Calculated properties

At the transition-state theory on optB88-vdW//r²SCAN+rVV10 level, the reaction N-H* + MoO2Cl2 → N-MoO2Cl* + HCl at a full inhibitor layer of pivalic acid (bound by tBuCOOH + NH2* → C5H9O2* + NH3; 3.4 per nm²) on amorphous Si3N4, surface groups: 4.3 NH2/nm² + 4.3 NH/nm² (1.16 nm² cell, gas at 10 Pa) (remark: not checked against measurements; from a constrained structure, not a true saddle; its edge-sharing tetrahedra may be unusually reactive; one patch of a glass that a learned potential made; the final products' energy is unknown; the slab has a lower form; with estimated vibrations) shows a log10(r_net / s⁻¹) per site at 250 °C, competing reactions neglected of -30.6, a log10(r_net / s⁻¹) per site at 400 °C, competing reactions neglected of -23.9 and a log10(r_net / s⁻¹) per site at 550 °C, competing reactions neglected of -19.5.

At the transition-state theory on HSE06-D3(BJ)//r²SCAN+rVV10 level, the reaction O-H* + MoO2Cl2 → O-MoO2Cl* + HCl at a full inhibitor layer of butyl(dimethylamino)dimethylsilane (bound by SiMe2(nBu)(NMe2) + H* → SiC6H15* + C2H7N; 2.1 per nm²), less one molecule per cell, on non-crystalline SiO2 with 4.1 surface OH groups per square nanometer (1.45 nm² cell, gas at 10 Pa) (remark: not checked against measurements; one patch of a glass that a learned potential made; the slab has a lower form; with estimated vibrations) shows a log10(r_net / s⁻¹) per site at 250 °C, competing reactions neglected of -0.6, a log10(r_net / s⁻¹) per site at 400 °C, competing reactions neglected of -0.7 and a log10(r_net / s⁻¹) per site at 550 °C, competing reactions neglected of -0.7.

According to transition-state theory on r²SCAN+rVV10, the reaction [C5H6O2]H* + Ru(dmpd)2 → [C5H6O2]Ru(dmpd)* + Hdmpd (Ru(dmpd)2 = bis(2,4-dimethylpentadienyl)ruthenium) at a full inhibitor layer of acetylacetone (enol) (bound by Hacac → C5H7O2* + ½ H2; 2.5 per nm²), less one molecule per cell, on pristine Ru(0001) (1.57 nm² cell, gas at 10 Pa) (remark: not checked against measurements; from a constrained structure, not a true saddle; with estimated vibrations) has a log10(r_net / s⁻¹) per site at 150 °C, competing reactions neglected of -7.5, a log10(r_net / s⁻¹) per site at 250 °C, competing reactions neglected of -6.6 and a log10(r_net / s⁻¹) per site at 350 °C, competing reactions neglected of -5.9.

According to transition-state theory on r²SCAN+rVV10, the reaction Ru(dmbd)(CO)3 → Ru(CO)3* + dmbd* (Ru(dmbd)(CO)3 = tricarbonyl(2,3-dimethylbutadiene)ruthenium) at a full inhibitor layer of butylphosphonic acid (bound by BuPO3H2 → PC4H10O3* + ½ H2; 5.6 per nm²), less one molecule per cell, on bare TiN(100) (1.78 nm² cell, gas at 10 Pa) (remark: not checked against measurements; a surface atom is drawn up, over an unknown barrier; from a constrained structure, not a true saddle; its electronic state is in doubt; the final products' energy is unknown; the top may be a constrained point on the way into the layer; with estimated vibrations) has a log10(r_net / s⁻¹) per site at 150 °C, competing reactions neglected of -92.7, a log10(r_net / s⁻¹) per site at 250 °C, competing reactions neglected of -75.5 and a log10(r_net / s⁻¹) per site at 350 °C, competing reactions neglected of -63.8.